Simulation summary

With r2SCAN, we obtain for Al₃AgTi₂(112̄0) (P3m1) (slab thickness = 4.4 Å) a surface energy of 1.4 J/m².
Calculations on the (110) surface of TiRh8 (I4/mmm) (11.4 Å film) with N12 (remark: doubtful: it includes the strain energy of another functional's geometry) yield a surface energy of 2.4 J/m².
With PET-OMat-S (machine-learned potential), we obtain for the (010) surface of Ga5AlP4As2 (Cm) (11.7 Å film) a surface energy of 0.6 J/m².
With MEAM (force field), we obtain for Ni₃V₂(001) (Cmcm) (slab thickness = 8.2 Å) a surface energy of 2.0 J/m².
Calculations on Al₃Ag(100) (P4/nmm) (slab thickness = 5.7 Å) with PET-MAD-S 1.6 (machine-learned potential) yield a surface energy of 0.9 J/m².
Calculations on the (100) surface of Ba4PI5 (C2/m) (10.1 Å film) with r2SCAN yield a surface energy of 0.1 J/m².
Calculations on AgMo₃(010) (Cmmm) (slab thickness = 8.7 Å) with r2SCAN+rVV10 yield a surface energy of 2.5 J/m².
Calculations on Pb₃SeTe₂(010) (C2/c) (slab thickness = 20.2 Å) with PET-OMat-S (machine-learned potential) yield a surface energy of 0.3 J/m².
With PBEsol, we obtain for PtVNb₆(100) (I4/mmm) (slab thickness = 6.8 Å) a surface energy of 2.4 J/m².
Calculations on Sn₂Ga₃NiY₃(101̄0) (P6̄2m) (slab thickness = 12.4 Å) with HSE06 (remark: doubtful: it includes the strain energy of another functional's geometry) yield a surface energy of 0.8 J/m².
Calculations on Ba₂SeTe(112̄0) (R3̄m) (slab thickness = 14.3 Å) with r2SCAN yield a surface energy of 0.6 J/m².
Calculations on HgCdTe₂(001) (Pnma) (slab thickness = 18.0 Å) with r2SCAN (remark: doubtful: it includes the strain energy of another functional's geometry) yield a surface energy of 0.0 J/m².
Calculations on ZnLa₃N(112̄0) (R3̄c) (slab thickness = 10.6 Å) with HSE06 (remark: doubtful: it includes the strain energy of another functional's geometry) yield a surface energy of 1.0 J/m².
With PBEsol, we obtain for TiNaCs₂Br₆(110) (Fm3̄m) (slab thickness = 7.7 Å) a surface energy of 0.2 J/m².
With HSE06, we obtain for PtSr₂H₆(110) (Cmce) (slab thickness = 7.7 Å) a surface energy of 0.6 J/m².
Calculations on ZnNdAsO(100) (P4/nmm) (slab thickness = 8.0 Å) with PBEsol yield a surface energy of 0.9 J/m².
With MACE-MPA-0 (machine-learned potential), we obtain for the (110) surface of Sn2SSe2Te (Imm2) (16.3 Å film) a surface energy of 0.2 J/m².
Calculations on the (001) surface of NiVO4 (C2/m) (12.0 Å film) with HSE06 (remark: doubtful: it includes the strain energy of another functional's geometry) yield a surface energy of 0.2 J/m².
With HSE06, we obtain for InAgSr(101̄0) (P6̄2m) (slab thickness = 13.5 Å) (remark: doubtful: it includes the strain energy of another functional's geometry) a surface energy of 0.7 J/m².
Calculations on CuAu₄Pd₃(010) (C2/m) (slab thickness = 6.0 Å) with HSE06 (remark: doubtful: it includes the strain energy of another functional's geometry) yield a surface energy of 1.2 J/m².
With PBEsol, we obtain for the (010) surface of Sc2HfPd3Ge3 (Amm2) (11.6 Å film) a surface energy of 1.9 J/m².
With rMS-RPBEl, we obtain for the (110) surface of LaYInGa (F-43m) (7.9 Å film) (remark: doubtful: it includes the strain energy of another functional's geometry) a surface energy of 0.9 J/m².
Calculations on Cd₂BeMgTe₄(010) (Cm) (slab thickness = 8.8 Å) with PBEsol yield a surface energy of 0.3 J/m².
With PET-OMat-S (machine-learned potential), we obtain for Zn₂NiCo(110) (Fm3̄m) (slab thickness = 6.0 Å) a surface energy of 1.6 J/m².